{"compound": "ordered Sn0.5Ge0.5", "space_group": "R-3m, No. 166", "system": "+2% (0001) biaxial strain", "method": "r²SCAN", "atomic volume [Å3/atom]": 30.0}
{"compound": "Pt3Pb", "space_group": "Pm-3m, No. 221", "system": "cell parameters taken from Pt3Al", "method": "HSE06", "remark": "without LO-TO splitting", "maximum zone-center phonon frequency (no LO-TO splitting) [cm⁻¹]": 228}
{"compound": "HfTi2InC", "space_group": "P4/mmm, No. 123", "method": "GGA-PBEsol", "elastic stiffness c33 [GPa]": 330.8, "elastic stiffness c44 [GPa]": 73.33, "Poisson's ratio (Hill)": 0.252, "longitudinal acoustic velocity (polycrystalline average) [km s⁻¹]": 5.792, "vt (polycrystal) [km s⁻¹]": 3.335, "θD^el [K]": 438.9}
{"compound": "ordered In0.25Ga0.75As", "space_group": "R3m, No. 160", "method": "PET-MAD-S 1.6 (machine-learned potential)", "formation energy from the elements [eV per atom]": -0.41}
{"compound": "Mg4CdZnO6", "space_group": "P-3m1, No. 164", "method": "PET-OMat-S (machine-learned potential)", "lowest optical phonon frequency at Γ (imaginary shown as negative) [cm⁻¹]": 71.75, "average lattice thermal conductivity at 300 K [W/m-K]": 6.884, "phonon thermal conductivity perpendicular to the c-axis at 300 K [W/m-K]": 7.463, "lattice contribution to the c-axis thermal conductivity at 300 K [W/m-K]": 5.727, "isotopically pure lattice thermal conductivity κ_pure at 300 K, averaged over x, y and z [W/m-K]": 7.045}
{"compound": "Pd8Te", "space_group": "I4/mmm, No. 139", "system": "-2% uniaxial strain parallel to [001]", "method": "GGA-PBEsol", "computed band gap [eV]": 0.00}
{"compound": "wolframite-type ScNbO4", "system": "+1% (001) biaxial strain", "method": "CHGNet 0.3.0 (machine-learned potential)", "atomic volume [Å3/atom]": 12.2}
{"compound": "MgSnPAs", "space_group": "Cc, No. 9", "method": "PET-OMat-S (machine-learned potential)", "formation energy from the elements [eV per atom]": -0.32}
{"compound": "Mn2SiSe4", "space_group": "Cmmm, No. 65", "method": "GGA-PBEsol", "vt (polycrystal) [km s⁻¹]": 2.491, "θD^el [K]": 303.9}
{"compound": "MgPb2SSe2", "space_group": "P3m1, No. 156", "method": "TPSS", "effective mass of electrons [m0]": 0.25}
{"compound": "K2AuCoO4", "space_group": "Pm, No. 6", "method": "r²SCAN", "net spin moment [μ_B/atom]": 0.00}
{"compound": "Mg4SnS3Se2", "space_group": "Imm2, No. 44", "method": "r²SCAN", "lowest optical phonon frequency at Γ (imaginary shown as negative) [cm⁻¹]": 68.22}
{"compound": "Cs2Li4Br5Cl", "space_group": "I-42m, No. 121", "method": "HSE06", "computed min. direct gap [eV]": 5.824}
{"compound": "Heusler LuPd2Sn", "system": "strained +2.25% in shear between [001] and [110]", "method": "LDA", "density of states within about 0.2 eV of the Fermi energy [states/eV per atom]": 0.434, "Fermi velocity averaged over the Fermi surface [10⁵ m/s]": 5.583, "energy relative to the unstrained structure [meV atom⁻¹]": 1.284, "τ_shear [GPa]": 1.037}
{"compound": "AuAs", "space_group": "I4/mmm, No. 139", "method": "HSE06", "density of states within about 0.2 eV of the Fermi energy [states/eV per atom]": 0.282, "Fermi velocity averaged over the Fermi surface [10⁵ m/s]": 12.51}
{"compound": "ZrN2O6F2", "space_group": "P-3m1, No. 164", "method": "HSE06+D3", "computed band gap [eV]": 4.61}